First-principles data

[DFT (PBEsol)] CaPt6B2 (P6/mmm), (10-11) face, 10.8 Å thick layer: density of states within about 0.2 eV of the Fermi level = 0.471 states/eV per atom
[PET-OMAD-S (machine-learned potential)] BaMgCu2Si2 (P-3m1): elastic constant C44 = 36.58 GPa, Poisson's ratio (Hill average) = 0.234